formula & system & functional & remark & result \\
\hline
gallium and niobium co-doped o-Hf$_{0.5}$Zr$_{0.5}$O$_{2}$ (Pbcn), dopant contents 12.5% Ga and 12.5% Nb of cation sites & stress-free, one quasi-random Hf12Zr12Ga4Nb4O64 cell & r2SCAN+rVV10 & - & effective coordination number of Ga 5.5; mean bond length of Ga 1.999 Å; effective coordination number of Hf 5.7; mean bond length of Hf 2.074 Å; effective coordination number of Zr 5.7; mean bond length of Zr 2.088 Å \\
tetragonal (P42/nmc) Hf$_{0.5}$Zr$_{0.5}$O$_{2}$ co-doped with Y on 3.12% and Ga on 3.12% of the cation sites, with compensating vacancies on 1.56% of the O sites & stress-free, one quasi-random Hf15Zr15YGaO63 cell & r2SCAN+rVV10 & - & effective coordination number of Ga 4.0; mean bond length of Ga 1.873 Å; effective coordination number of O 3.3; mean bond length of O 2.132 Å \\
tetragonal (P42/nmc) Hf0.5Zr0.5O2 with Ga on 6.25% of the cation sites and compensating vacancies on 1.56% of the O sites & clamped to the polar phase's (111) plane at -2% biaxial strain, in its own lowest orientation, one quasi-random Hf15Zr15Ga2O63 cell & r2SCAN+rVV10 & the tetragonal cell is distorted, and is tetragonal only on average & effective coordination number of Ga 4.1; mean bond length of Ga 1.889 Å; effective coordination number of Hf 6.3; mean bond length of Hf 2.117 Å; effective coordination number of Zr 6.6; mean bond length of Zr 2.144 Å \\
rock salt-type GaN:Mg,Ti (8.33% Mg, 8.33% Ti, relative to all cations) & stress-free, one quasi-random Ga40Mg4Ti4N48 cell & r2SCAN+rVV10 & - & effective coordination number of Ga 6.0; mean bond length of Ga 2.106 Å; effective coordination number of Ti 5.8; mean bond length of Ti 2.077 Å; effective coordination number of Mg 6.0; mean bond length of Mg 2.177 Å \\
antipolar orthorhombic (Pbca) Hf0.5Zr0.5O2 with Ga on 3.12% of the cation sites and Ta on 3.12% of the cation sites & stress-free, one quasi-random Hf15Zr15GaTaO64 cell & r2SCAN+rVV10 & - & effective coordination number of Ga 5.8; mean bond length of Ga 2.047 Å; effective coordination number of Hf 6.9; mean bond length of Hf 2.134 Å; effective coordination number of Zr 6.8; mean bond length of Zr 2.145 Å \\
planar-constrained hexagonal h-GaN doped with Ti on 18.8% of cation sites and charge-balanced by 6.25% cation vacancies & stress-free, one quasi-random Ga36Ti9N48 cell & r2SCAN+rVV10 & - & effective coordination number of Ga 3.9; mean bond length of Ga 1.963 Å; effective coordination number of Ti 4.1; mean bond length of Ti 1.952 Å; effective coordination number of N 3.7; mean bond length of N 1.961 Å \\
sphalerite-structure Ga$_{0.75}$Sc$_{0.25}$N:In (12.5 at.% of cations) & stress-free, one quasi-random Ga30Sc12In6N48 cell & r2SCAN+rVV10 & - & effective coordination number of Ga 4.0; mean bond length of Ga 1.964 Å; effective coordination number of Sc 4.0; mean bond length of Sc 2.074 Å; effective coordination number of In 4.0; mean bond length of In 2.134 Å \\
ZB GaN:Zn,O (4.17% of cations replaced by Zn, 4.17% of anions by O) & stress-free, one quasi-random Ga46Zn2N46O2 cell & r2SCAN+rVV10 & - & effective coordination number of Ga 4.0; mean bond length of Ga 1.942 Å; effective coordination number of Zn 3.8; mean bond length of Zn 2.005 Å; effective coordination number of N 4.0; mean bond length of N 1.942 Å \\
wurtzite GaN containing 33.3 at.% yttrium relative to total cations & (0001) film at -3% biaxial strain, one quasi-random Ga32Y16N48 cell & r2SCAN+rVV10 & - & effective coordination number of Ga 4.0; mean bond length of Ga 1.954 Å; effective coordination number of Y 4.0; mean bond length of Y 2.214 Å; effective coordination number of N 3.6; mean bond length of N 2.000 Å \\
wurtzite-structure GaN containing 2.08 at.% lithium and 4.17 at.% hafnium relative to total cations & stress-free, one quasi-random Ga45Hf2LiN48 cell & r2SCAN+rVV10 & - & effective coordination number of Ga 4.0; mean bond length of Ga 1.946 Å; effective coordination number of Hf 4.0; mean bond length of Hf 2.035 Å; effective coordination number of Li 4.0; mean bond length of Li 2.027 Å \\
(Zn, Ti) co-doped layered hexagonal GaN with 4.17% Zn and 4.17% Ti on the cation sites, layers held flat & stress-free, one quasi-random Ga44Zn2Ti2N48 cell & r2SCAN+rVV10 & - & effective coordination number of Ga 3.5; mean bond length of Ga 1.939 Å; effective coordination number of Zn 3.4; mean bond length of Zn 1.990 Å; effective coordination number of Ti 4.0; mean bond length of Ti 1.957 Å \\
wurtzite GaN containing 50 at.% scandium relative to total cations & (0001) film at -1% biaxial strain, one quasi-random Ga24Sc24N48 cell & r2SCAN+rVV10 & - & effective coordination number of Ga 4.0; mean bond length of Ga 1.961 Å; effective coordination number of Sc 4.0; mean bond length of Sc 2.079 Å; effective coordination number of N 3.9; mean bond length of N 2.011 Å \\